compound  space group  method  net spin moment [μ_B/atom]
TiSn2As4  P3m1, No. 156  r2SCAN+rVV10  0.0
Co2O(PO4)  P4122, No. 91  r2SCAN+U  0.0
YScAl2O3N2  Cmcm, No. 63  r²SCAN  0.0
CaAlSn5  C2/m, No. 12  r²SCAN  0.0
LiAl5S8  F-43m, No. 216  r²SCAN  0.0
CuAuGe  Cmcm, No. 63  r²SCAN  0.0
Ni4OsTa3Te4  P2/m, No. 10  r2SCAN+rVV10  0.0
Al2N  Pc, No. 7  r²SCAN  0.0